DFT results

| formula | system | functional | remark | result |
|---|---|---|---|---|
| gas-phase dissociation AlMe2(OiPr)⁺ → AlMe(OiPr) + CH3⁺ | - | ωB97M-V//ωB97X-D3(BJ) | not checked against measurements | reaction energy for dissociation at 0 K 4.41 eV |
| low-density amorphous structure of InGaZnO4 at 4.75 grams per cubic centimetre | In atom (neighbours O at 2.05, 2.10, 2.13, 2.13 and 2.25 Å; nearest metal Ga at 2.86 Å; 2.65 Å from the defect) at interstitial H (charge +1; as a hydroxyl; nearest metals In at 2.5 Å, In at 2.6 Å, In at 2.7 Å, Zn at 2.9 Å and Ga at 3.2 Å) | LAK on r2SCAN geometries | such values missed their lab check, which had only other elements; a learned potential made the glass | C_Q(¹¹⁵In) 307 MHz; asymmetry parameter η of the electric field gradient tensor 0.38 |